* baddeleyite (zirconium(IV) oxide), complex of calcium incorporated on the zirconium sublattice and aluminum incorporated on the zirconium sublattice (Ca(Zr)–Al(Zr)): hybrid DFT (HSE06) μ_spin(q = -3) 0 μB